Computed values

monoclinic BaBiO3 (space group C2/m) | DFT (r2SCAN) | formation energy from the elements -2.00 eV/atom
HfGeTe (space group P4/nmm) | DFT (r2SCAN) | formation energy from the elements -0.73 eV/atom
TiAl3C (space group P4/mmm) | DFT (r2SCAN) | formation energy from the elements -0.22 eV/atom
CoNiSb2 (space group P-3m1) | DFT (r2SCAN) | formation energy from the elements -0.13 eV/atom